Calculated properties

K₄FeP₂S₈ in P-1, triclinic by r²SCAN+rVV10 => magnetisation μ0M 0.061 T
SrWF₆ in R-3, rhombohedral by r²SCAN+U => 5d-projected electron count per W site in the occupied bands 3.3, tungsten 5d band centre (filled states only, valence band top at zero) -3.98 eV, 2p-projected electron count per F site in the occupied bands 5.6, fluorine 2p band centre (filled states only, valence band top at zero) -4.99 eV
Cs₃Mg₂Br₇ in I4/mmm, tetragonal by r²SCAN+rVV10 => density-of-states mass of conduction electrons 0.45 m_e, effective density of states at the conduction band edge at room temperature 7.5e+18 cm^-3, CB1–CB2 separation 0.88 eV, mh 4.5 m_e, hole DOS effective mass 11 m_e, effective density of states in the valence band at room temperature 9.5e+20 cm^-3
BaPaBeAs3 in P21/m by r²SCAN+rVV10 => 5p-projected electron count per Ba site in the occupied bands 6.0, barium 5p band centre (filled states only, valence band top at zero) -13.03 eV, 6d-projected electron count per Pa site in the occupied bands 2.9, 5f-projected electron count per Pa site in the occupied bands 1.6, protactinium 5f band centre (filled states only, valence band top at zero) -0.87 eV, 4s-projected electron count per As site in the occupied bands 1.5
Rb(HF)(H₂PO₄) in Pna2₁, orthorhombic by r2SCAN => mean Bader charge on rubidium atoms 0.92 e, mean Bader charge on hydrogen atoms 0.69 e, mean Bader charge on phosphorus atoms 3.88 e, mean Bader charge on oxygen atoms -1.52 e, mean Bader charge on fluorine atoms -0.81 e
Nb2VS4 in C2/m by r2SCAN => mean Bader charge on niobium atoms 1.48 e, mean Bader charge on vanadium atoms 1.40 e, mean Bader charge on sulfur atoms -1.09 e
Ra₂CaReO₆ in Fm-3m, cubic by HSE06 => theoretical bandgap energy 1.13 eV
ordered TlI₀.₄Cl₀.₆ in C2/m, monoclinic by r²SCAN with spin–orbit coupling => r²SCAN bandgap including SOC 2.11 eV